DFT results

[DFT-PBEsol] Y3Pt2CuAl3 (P-62m): elastic stiffness constant C33 = 149.0 GPa, elastic stiffness constant C44 = 69.41 GPa, ν (Hill average) = 0.317, longitudinal wave speed cL in a polycrystal = 4.692 km s⁻¹, isotropic aggregate VS = 2.426 km s⁻¹, Debye temperature from elastic wave velocities = 303.1 K
[EAM (force field)] Ta2AlCo5 (#21), +2.4% uniaxial deformation along [100]: lowest zone-center optical phonon frequency (negative if imaginary) = 62.33 1/cm
[BEEF-vdW] molybdenum diselenide (#166): mean density of states in a window of roughly ±0.2 eV centred on EF = 0.377 states/eV per atom, Fermi-surface average of vF = 3.297 10⁵ m/s
[DFT-r2SCAN] scandium monogermanide (#63), (001)-plane biaxial strain: -0.8% (remark: without LO-TO splitting): highest optical phonon frequency at Γ = 270 1/cm
[MS2] Sn2Pb5Si (#156) (remark: doubtful: it includes the strain energy of another functional's geometry): E_form = 0.32 eV/atom
[HISS] TiNi5 (Cmmm): volume per atom = 10.9 Å^3/atom
[AM05] Ag4Sn2S2Te3Se (#1): theoretical bandgap energy = 0.00 eV
[DFT-r2SCAN] BeCdPb2Bi4 (#82): lowest zone-center optical phonon frequency (negative if imaginary) = 24.12 1/cm
[HSE03] TiTaSb (#139), +3.6% shear, axes [001] and [110]: mean density of states in a window of roughly ±0.2 eV centred on EF = 0.462 states/eV per atom, ΔE vs. the undeformed cell = 2.821 meV atom⁻¹, shear stress component = 1.306 GPa
[r²SCAN+D3(BJ)-ATM] LaLuS3 (#62): volume per atom = 24.1 Å^3/atom
[GFN1-xTB (tight binding)] Al6PAs5 (#21), (001)-plane biaxial strain: +0.75%: ΔE vs. the undeformed cell = 0.612 meV atom⁻¹, average of the two in-plane principal stresses (tension taken as positive) = 0.592 GPa
[DFT-HSE06] HgMg2S2Te (P3m1): theoretical bandgap energy = 0.33 eV
[DFT-r2SCAN] CaSc2ZrO6 (#146), +2.4% shear, axes [11-20] and [0001]: lowest zone-center optical phonon frequency (negative if imaginary) = 175.0 1/cm, average high-frequency dielectric constant = 4.173, mean long-wavelength refractive index = 2.043
[DFT-r2SCAN] Ni2CuIn (#119): mean density of states in a window of roughly ±0.2 eV centred on EF = 0.555 states/eV per atom, Fermi-surface average of vF = 5.109 10⁵ m/s, direction-averaged Drude plasma frequency = 5.654 eV, intraband plasma frequency ωp (E ∥ ab) = 5.206 eV, c-axis Drude plasma frequency = 6.458 eV, ρ × λ (directional average) = 8.618 10⁻¹⁶ Ω m²
[DFT (LDA)] NiSn2Pb2 (#71): mean density of states in a window of roughly ±0.4 eV centred on EF = 0.482 states/eV per atom, highest Γ-point phonon frequency of the simulation cell = 192.3 1/cm
[DFT-r2SCAN] BeSnSb2 (#122): calculated density = 5.454 g/cm3, average nearest-neighbor distance = 2.561 Å, length of lattice vector a = 6.084 Å, c lattice constant = 12.21 Å, Sb-site bond length averaged over the 2 nearest neighbours = 2.471 Å